SCAN+rVV10 gives Zn2PtAg [P4/mmm, tetragonal] an E_form of -0.32 eV/atom.

DFT-PBEsol gives Hg4ZnS2Se3 [Imm2] an E_form of -0.30 eV/atom.

DFT-r2SCAN predicts that Ag2CaSnS4 [I-42m, tetragonal] has an E_form of -0.83 eV/atom.

DFT-r2SCAN predicts that TaW2MoAs4 [Pmm2] has an E_form of -0.16 eV/atom.

WC gives Co4PtAl5 [P4/mmm, tetragonal] (remark: doubtful: it includes the strain energy of another functional's geometry) an E_form of -0.68 eV/atom.

DFT-HSE06 predicts that D022 NbAl3 [I4/mmm] (remark: doubtful: it includes the strain energy of another functional's geometry) has an E_form of -0.52 eV/atom.

DFT-PBEsol gives CaSn2 [P-3m1, trigonal] an E_form of -0.47 eV/atom.

DFT-HSE06 gives Pt2AgCu3 [P4/mmm, tetragonal] an E_form of -0.13 eV/atom.

PET-OMAD-S (machine-learned potential) gives ordered In0.4Ga0.6Sb [R3m, rhombohedral] an E_form of -0.09 eV/atom.

DFT-r2SCAN gives KLiCdTe2 [I-4m2] an E_form of -1.02 eV/atom.

DFT-HSE06 gives Cs2AsF5 [I4mm, tetragonal] an E_form of -2.57 eV/atom.

r2SCAN+rVV10 predicts that AuAlS2 [C2/c, monoclinic] (remark: doubtful: it includes the strain energy of another functional's geometry) has an E_form of -0.87 eV/atom.